First-principles data

r²SCAN predicts that K2HfSe3 (C2/m, no. 12) has an electronic permittivity by r2SCAN of 5.41.
r2SCAN+rVV10 gives LaI5 (P2_12_12, no. 18) a density-of-states mass of the electrons of 2.82 mₑ, an electron mass in the lightest direction of 0.50 mₑ, an electrons' distance to the next band at their edge of 1.14 eV, a density-of-states mass of the holes of 1.50 mₑ, a hole mass in the lightest direction of 0.35 mₑ and a hole mass in the heaviest direction of 7.52 mₑ.
r²SCAN gives Pb3SnS4 (R3m) a magnetic moment of 0.00 μB/atom.
r2SCAN, from the Fermi surface predicts that Pa2HfIn4 (P4/mbm, no. 127) has a mean plasma frequency of 2.63 eV.
HSE06 predicts that Ir2S3 (Pbcn, no. 60) has a computed band gap of 1.78 eV.
r²SCAN predicts that Li2YCu2Si2 (P6_3mc, no. 186) has a volume of 15.6 Å³/atom.
r²SCAN predicts that CsCo2TaSe6 (Cm) (no spin) has a volume of 27.9 Å³/atom.
Boltzmann equation in PET-MAD (on a structure that the potential relaxed and DFT didn't) gives NaLuO2 (R-3m, no. 166) (temperature: 300) a mean lattice thermal conductivity at 300 K by the Boltzmann equation in a learned potential of 9.50 W/(m K), a lattice thermal conductivity in its best direction at 300 K by the Boltzmann equation in a learned potential of 12.10 W/(m K), a lattice thermal conductivity in its worst direction at 300 K by the Boltzmann equation in a learned potential of 4.40 W/(m K), a ratio of the best direction's lattice thermal conductivity to the worst's at 300 K by the Boltzmann equation in a learned potential of 2.77, a mean lattice thermal conductivity with one isotope of each element at 300 K by the Boltzmann equation in a learned potential of 9.50 W/(m K) and a mean width of the phonons, as a share of their frequency, at 300 K by the Boltzmann equation in a learned potential of 2.7 %.